DFT results

Task: estimate the PBEsol on HSE06 geometries result for N on O's site next to Sr on Zr's site in monoclinic ZrO2 (P21/c) (charge +2, spin 1/2, on the O site with 3 Zr at a mean 2.09 Å, about C1 symmetry, nucleus: Zr with 7 O at 2.01 to 2.35 Å, 3.15 Å from the atom with the most spin).
Answer: quadrupole interaction constant eQV_zz/h for zirconium-91 -37.8 MHz and local spin population from Voronoi analysis 0.014 electrons